First-principles data

We ran optPBE-vdW on monoclinic Al₂TiTa₂W₃ (Pm) and found that its heat of formation is -0.11 eV atom⁻¹.
We ran MS-PBEl on rhombohedral Pd₂Se₃ (R3̄) and found that its heat of formation is -0.25 eV atom⁻¹.